According to PW6B95-D3(BJ)//ωB97X-D3(BJ), the gas-phase reaction Ru(C2H5)Cp(CO)2 + cyclo[OSiH2OSiH2OSiH2OSiH2] → Ru(OSiH2OSiH2OSiH2OSiH2CH2CH3)Cp(CO)2 (second reactant: a molecular model of a siloxane ring of four Si; surface modeled: silica) (remark: not checked against measurements) has an enthalpy change from reactants to products at 298 K of 80.5 kJ mol⁻¹.
According to TASK, an extra hydrogen atom in an interstitial position near the Al2O3/SiC(0001) boundary (4H polytype) (4.9 Å into the amorphous Al2O3 from interface 1, the Si face, (0001), of 4H-SiC against Al2O3, bonded to 1 O at charge +1, bonded to 2 Al at charge -1) (remark: one site in one model; a metastable level in HSE06; its depth differs with its charge; the same calculation in HSE06 missed its lab check) has a (0/-1) charge transition level above the VBM of 4H-SiC of 0.35 eV.
According to PBE0-D3(BJ)//ωB97X-D3(BJ), the gas-phase dissociative electron attachment e⁻ + Ti(NMe2) → Ti + NMe2⁻ (remark: not checked against measurements; a ground state's spin is unsure) has a thermochemical onset at 0 K of 2.70 eV.
At the ωB97M-V//PBE0-D3(BJ) level, the gas-phase reaction Hf(N(CH3)2)3Cp → Hf(N(CH3)2)3 + Cp (remark: not checked against measurements) shows a molar enthalpy of reaction at 298 K of 430.1 kJ mol⁻¹.
According to r2SCAN meta-GGA, an extra Cs atom in amorphous SiO2 (charge +1, mean over cells' lowest sites) (remark: this method missed its lab check; a learned potential made the glass) has a distance between Cs and the closest atom of 3.23 Å.
According to CCSD(T)//PBE0-D3(BJ), the gas-phase reaction BH2(OMe) → BH + MeOH (remark: not checked against measurements) has a reaction enthalpy change, ΔH_rxn (298 K) of 481.2 kJ mol⁻¹.
According to HSE06 on r2SCAN geometries, an O atom (bonded to 1 Ga and 2 Zn; 3.61 Å from the defect) at an O vacancy (charge 0; the missing O was bonded to 3 In and 1 Zn; nearest metals In at 1.4 Å, In at 2.0 Å, In at 2.7 Å, Zn at 2.7 Å and Ga at 3.1 Å) in a-InGaZnO4 (cooling rate 3 K/ps) (remark: such values missed their lab check; a learned potential made the glass; it may ionize in a larger cell) has a ¹⁷O quadrupolar coupling constant C_Q of 4.99 MHz.
According to vdW-DF2, trimethylaluminium on clean Cu(111) (coverage 1.14 per nm², intact) (remark: the same calculation in r2SCAN+rVV10 missed its lab check) has an E_ad with ½ E(Al2Me6) as the gas-phase reference of -0.23 eV.
At the LDA on r2SCAN+rVV10 geometries level, a free-standing (101) film of 10 cation layers cut from polar orthorhombic (Pca21) ZrO2 (polar axis c, bare, faces named by its polarization as cut) (remark: not checked against measurements) shows a bulk energy of the parent phase with respect to monoclinic P21/c bulk of 40.1 meV per cation.
At the ωB97M-V//r2SCAN+rVV10 level, the HCl/β-Ga2O3(010) adsorption system, bare surface (coverage 0.73 per nm², intact) (remark: not checked against measurements; the surface is metastable, as it has a lower form; at best metastable, as a reacted form is lower in r2SCAN+rVV10) shows an adsorption energy (negative if bound) of -0.35 eV.
At the optB88-vdW//rev-vdW-DF2 level, the (100) NiSi surface (space group Pnma) (outer planes as cut: Si/Ni/Ni/Si at depths of 0.0/0.9/1.0/1.9 Å, axes: 5.2 × 3.4 × 5.6 Å) (remark: not checked against measurements) shows a specific surface energy of 2.19 J/m^2.
According to HSE06 hybrid DFT, fluorine replacing carbon in 4H-SiC (on the quasi-cubic site of C, net spin 1 μB at charge +2 and 0 μB at charge +1) (remark: one charge is never the lowest (negative U); such barriers missed their lab check, and real ones can be far lower) has a hole capture barrier E_b (classical, CCD, initial charge state q = +1) of 0.00 eV and an E_b (Marcus), hole capture, q = +1 of 0.00 eV.
According to HSE06-D3(BJ) on r2SCAN+rVV10 geometries, one HCl molecule on free-standing monolayer h-BN with a ten-atom hole (two fused rings) whose 8 rim atoms each carry one H (the relaxed defect's two sides differ, and one is called the upper, at the transition state for passing through) has a computed electronic bandgap at the Gamma point (periodic sheet, 94 atoms) of 5.60 eV.
At the DFT (PBEsol) level, the band of the rock of CH3 bonded to N (mixed with the antisymmetric Hf-N stretch of N bonded to two C and Hf; the 3rd highest in wavenumber of 3 such; 2 modes per cell) at the reacting site after the step N-H* + Hf(NMe2)4 → N-Hf(NMe2)3* + HNMe2 on (0001) face of beta-Si3N4 carrying 6.0 NH2 sites and 6.0 NH sites per nm² (1.5 nm² cell) (remark: not checked against measurements; the product may have lower forms) shows an absolute IR intensity A per cell (E-field perpendicular to the surface) of 7.8 km/mol.
At the r2SCAN-D4/SMD//B3LYP-D4 level, the aqueous-phase reaction of SiH3–NHSiH3 (hydrogen-rich nitride or polysilazane cluster model) with HF plus H3O⁺ that breaks the Si–N bond (3 further explicit waters, etchant at 1 mol/L, its parts already together, associative path) (remark: this method missed its lab check; the change with temperature is unreliable; ωB97M-V's Si-N barriers are far below those from measured etch rates) shows a log₁₀(k_TST/s⁻¹) per bond (80 °C, [preassociated etchant] = 1 M) of 6.7.
According to r2SCAN+rVV10, a free-standing wurtzite (P6_3mc) ZnO(10-10) slab with 6 cation layers (2×1 cell, with 3 HF taken up on each face per 34 Å² cell) (remark: not checked against measurements; sensitive to the arrangement of H; the k-mesh can miss a band edge) has an IP (average of both sides) of 6.49 eV, a mean electron affinity of the two faces of 4.91 eV and a computed band gap (counting any surface states) of 1.58 eV.
According to scalar-relativistic Hartree-Fock, an isolated neutral He–Zn atom pair (lowest electronic state found, spin-unrestricted) (remark: unlike r2SCAN's) has a net number of unpaired electrons at 0.6 Å of 2 and a net number of unpaired electrons at 0.7 Å of 2.
According to harmonic transition-state theory on rev-vdW-DF2, the reaction chain-C6* → 2 CCC* on Mo(110) (chain-C6: a chain of bare carbon atoms) (remark: this method missed its lab check on barriers) has a log10(k_f/s⁻¹) at 200 °C of -0.3, a log10(k_f/s⁻¹) at 300 °C of 2.1, a log10(k_f/s⁻¹) at 400 °C of 3.8 and a log10 of the backward rate constant in site⁻¹ s⁻¹ at 300 °C and unit coverages of 0.6.
At the r2SCAN meta-GGA level, hydrogen at an interstitial site in monoclinic HfO2 (space group P21/c) (charge -1, C1 symmetry) shows a mean separation of the defect's hydrogen atom from 2 neighbouring hafnium atoms of 1.979 Å and a total magnetic moment (spin contribution) of 0 Bohr magnetons.
At the r2SCAN+rVV10 level, sphalerite-type GaN with 6.25% Mg occupancy of the cation sites and a compensating vacancy fraction of 2.08% on the N sites (stress-free, one quasi-random Ga45Mg3N47 cell) shows a V per cation of 22.95 Å3.
According to B3LYP-D4/C-PCM with no outer waters, HBr in aqueous solution (singlet) has a harmonic wavenumber of 2565 cm-1.
At the r2SCAN meta-GGA level, indium at an interstitial site in hexagonal La2O3 (in the lowest form on its migration path) (remark: a rival form or path lies close; not checked against measurements) shows a relaxation volume (charge state +1, electron reservoir at the VBM) of 25.0 Å3 and a relaxation volume in charge state +1 with the Fermi level at the conduction band minimum of 25.2 Å3.
According to r2SCAN meta-GGA, interstitial As in B-Ta2O5 (space group C2/c) has a net atomic charge of As from Bader analysis, defect charge state +5 of 2.90 e, a net atomic charge of As from Bader analysis, defect charge state +3 of 1.83 e and a net atomic charge of As from Bader analysis, defect charge state -1 of 0.17 e.
According to r2SCAN+rVV10, zb-ZnO:Na,Ga with Na on 25% and Ga on 25% of cation sites (stress-free, one quasi-random Zn24Na12Ga12O48 cell) has a mean Bader net atomic charge on zinc of 1.27 e, a mean Bader net atomic charge on gallium of 1.89 e, a mean Bader net atomic charge on sodium of 0.85 e and a mean Bader net atomic charge on oxygen of -1.32 e.